First-principles data

Q: What does r²SCAN give for L12 Pd3Sn (Pm-3m)?
A: The theoretical energy band gap is 0.00 eV.

Task: estimate the AM05 result for FeNi3B2 (Fmm2) (+2% uniaxial strain along [010]) (remark: not the ground state).
Answer: theoretical energy band gap 0.00 eV